{"formula": "Hf₀.₅Zr₀.₅O₂ (Pca2₁)", "case": "(101)-oriented film at +3% epitaxial strain, biaxial, one Hf₁₆Zr₁₆O₆₄ special quasirandom structure, uniform switching in which polar layers become spacers and vice versa", "xc": "DFT-r2SCAN", "remark": "not checked against measurements", "spontaneous polarisation along c, taken as half the switched charge [μC/cm²]": 38.6}
{"formula": "alpha-AlF₃ (011̄2) slab with one surplus AlF₃ formula unit on the surface", "case": "reaction Al(OiPr)3* → Al(OiPr)3(g) at the added Al atom (originally bonded to 5 F), surface unit cell of 1.92 nm²", "xc": "r²SCAN+rVV10", "remark": "not checked against measurements", "energy cost of releasing the etch product from the surface into the gas phase [eV]": 4.95}
{"formula": "amorphous phase of In-Ga-Zn-O with 2:3:1 cation stoichiometry", "case": "O atom (bonded to 2 Ga and 2 Zn at 1.84 to 2.34 Å), quenched structure 3, no defects", "xc": "LAK on r²SCAN geometries", "remark": "such values missed their lab check; a learned potential made the glass", "¹⁷O QCC (C_Q) [MHz]": -3.13}
{"formula": "α-Al2O3", "sg": "R-3c", "case": "Zn on Al's site next to interstitial H, in its lowest form at each charge", "xc": "DFT-r2SCAN", "remark": "not checked against measurements", "V_rel (q = +2, E_F = VBM) [Å^3]": 10.6, "relaxation volume ΔV_rel of the +2 charge state, Fermi energy at the conduction band edge [Å^3]": 26.5}
{"formula": "wurtzite zinc oxide", "case": "Si–Cu complex (Si_{Zn}–Cu_{Zn}), q = +2, point group C1", "xc": "RPBE at r²SCAN's lattice", "interatomic distance d_Si–O from the defect Si, averaged over 4 adjacent O atoms [Å]": 1.667}
{"formula": "amorphous phase of In-Ga-Zn-O with 2:1:2 cation stoichiometry", "case": "Ga atom (bonded to 5 O; 3.79 Å from the defect) at an O vacancy with one H 2.3 Å away (charge -1; as H on metal; the missing O was bonded to 2 In and 1 Zn; the metals nearest to the vacant site are In at 1.6 Å, In at 1.8 Å, Zn at 2.3 Å, Zn at 2.8 Å and Zn at 3.3 Å)", "xc": "LAK on r²SCAN geometries", "remark": "such values missed their lab check; a learned potential made the glass; metals trap two of the electrons, and in HSE06 such forms are almost never as stable as charge +1", "⁷¹Ga quadrupole coupling C_Q (eQV_zz/h) [MHz]": -18.9}
{"formula": "α-cristobalite SiO2(101) with 4.9 single silanols per nm²", "case": "band of the antisymmetric deformation of CH3 bonded to N (12 modes per cell) at the reacting site after the step O-H* + Mo(NMe2)4 → O-Mo(NMe2)3* + HNMe2, 1.6 nm² cell", "xc": "DFT-PBEsol", "remark": "not checked against measurements; the product may have lower forms", "IR band intensity per simulation cell (electric field along the surface normal) [km/mol]": 30}
{"formula": "3R-molybdenum disulphide", "sg": "R3m", "case": "Mo-site Ir", "xc": "r²SCAN+rVV10 with HSE06 band edges", "remark": "such peaks were too low in GaN", "vertical emission energy for radiative hole capture by the -1 state [eV]": 0.66}
{"formula": "BN", "sg": "F-43m", "case": "Zn on B's site, net spin 2 μB at charge +1 and 1 μB at charge 0", "xc": "DD-r²SCAN", "remark": "such barriers missed their lab check, and real ones can be far lower", "Marcus barrier for hole capture in charge state 0 [eV]": 0.00}
{"formula": "amorphous Ga-Zn oxide (Ga:Zn = 1:5)", "case": "O atom (bonded to 1 Ga and 2 Zn at 1.80 to 1.90 Å), defect-free, quenched sample 3", "xc": "LAK on r²SCAN geometries", "remark": "such values missed their lab check; a learned potential made the glass", "¹⁷O QCC (C_Q) [MHz]": 4.06}
{"formula": "ALD surface step HCOOH* + F* → HCOO* + HF* on Ru(0001) with 11.8 nm⁻² of preadsorbed F", "case": "1.02 nm² surface supercell", "xc": "optB88-vdW//rev-vdW-DF2", "remark": "not checked against measurements; an adsorbed state may be short-lived", "surface reaction energy ΔE, each adsorbate in its own cell [eV]": -0.08}
{"formula": "an O vacancy near the interface of Hf0.5Zr0.5O2/SiO2 on Si(001)", "case": "2.1 Å into the amorphous SiO2 from interface 2, the first interface of SiO2 with Hf0.5Zr0.5O2, at a site bonded to 2 Si", "xc": "TASK", "remark": "one site in one model; includes a wider rearrangement of the stack; not converged with the cell's size; the same calculation in HSE06 missed its lab check", "effective correlation energy U_eff at charge state +1 [eV]": -0.51}
{"formula": "tetragonal STO", "case": "Ti-site Cr, total magnetic moment 1 μB for q = +1 and 2 μB for q = 0", "xc": "HISS", "remark": "the carrier changes its orbital on the way; depends on the cell's size; may include a distortion of the host itself; such barriers missed their lab check, and real ones can be far lower", "electron capture barrier E_b (classical, CCD, initial charge state q = +1) [eV]": 0.79, "Marcus barrier for electron capture in charge state +1 [eV]": 0.68, "Marcus barrier for hole capture in charge state 0 [eV]": 0.03}
{"formula": "homogeneous gas-phase protolytic reaction between Si(CH₃)₄ and PH₃ producing CH₃Si(CH₃)₂PH₂ and CH₄", "xc": "ωB97X-D3(BJ)", "ΔS‡(298 K, 1 bar) relative to separated reactants on the singlet surface [J/(mol K)]": -138.1, "zero-point energy correction to the activation enthalpy from separated reactants (singlet pathway) [kJ/mol]": 2.1}
{"formula": "a 4-atom Co cluster on bare hexagonal La2O3(0001)", "case": "unreacted with the surface", "xc": "r²SCAN+rVV10", "remark": "this method missed its lab check", "E_upright/heaped − E_flat [eV]": -0.18}
{"formula": "isolated Bi adatom at a close-packed step edge of W(110)", "xc": "transition-state theory on PBEsol with r²SCAN+rVV10's prefactor", "remark": "the same calculation in r2SCAN+rVV10 missed its lab check on barriers", "hop-over (roll-over) step-descent rate per path at 25 °C [s⁻¹]": 0.16, "hop-over (roll-over) step-descent rate per path at 100 °C [s⁻¹]": 62, "hop-over (roll-over) step-descent rate per path at 250 °C [s⁻¹]": 56000, "hop-over (roll-over) step-descent rate per path at 400 °C [s⁻¹]": 2.4e+06}